Simulation summary

[r2SCAN on HSE06 geometries] θ-Al2O3 [C2/m], (N_O–V_Al) defect complex, charge -2, spin 1, on the Al site with 4 O at a mean 1.77 Å and the O site with 3 Al at a mean 1.83 Å, about Cs symmetry, nucleus: O with 3 Al at 1.76 to 1.85 Å, 2.7 Å from the atom with the most spin, mean of 2 alike: oxygen-17 quadrupole coupling constant (QCC) = 3.90 MHz, Voronoi spin population of the atom = 0.024 electrons
[r2SCAN on HSE06 geometries] monoclinic HfO2, (F_O–Ti_Hf) defect complex, charge -1, spin 1, on the O site with 3 Hf at a mean 2.08 Å, about C1 symmetry, nucleus: O with 3 Hf at 2.09 to 2.18 Å and 1 Ti at 2.21 Å, 2.21 Å from the atom with the most spin: oxygen-17 quadrupole coupling constant (QCC) = -0.73 MHz, Voronoi spin population of the atom = 0.035 electrons
[r2SCAN on HSE06 geometries] monoclinic ZrO2 [P21/c], Nb on Zr's site next to a vacancy of O, charge -2, spin 1/2, on the O site with 4 Zr at a mean 2.21 Å, about C1 symmetry, nucleus: O with 2 Zr at 1.99 to 2.08 Å and 1 Nb at 2.32 Å, 2.32 Å from the atom with the most spin: oxygen-17 quadrupole coupling constant (QCC) = -0.62 MHz, Voronoi spin population of the atom = 0.015 electrons